{"compound": "Mg_Nb substitutional defect in amorphous NbN", "system": "mean over sites", "method": "RPBE on r2SCAN geometries", "remark": "not checked against measurements; a learned potential made the glass; only 2 sites gave a value; sites were chosen for an easy hop of the host's atom", "binding energy to a neighbouring Nb vacancy (positive if they attract) [eV]": 0.08, "barrier to hop into a neighbouring Nb vacancy [eV]": 0.74, "activation energy of the vacancy hop relative to Nb's own (barrier difference less binding) [eV]": -1.52}
{"compound": "Na_Nb substitutional defect in amorphous Ni₆₀Nb₄₀", "system": "mean over sites", "method": "RPBE on r2SCAN geometries", "remark": "not checked against measurements; a learned potential made the glass; only 1 site gave a value; sites were chosen for an easy hop of the host's atom", "binding energy to a neighbouring Nb vacancy (positive if they attract) [eV]": -0.01, "barrier to hop into a neighbouring Nb vacancy [eV]": 0.21}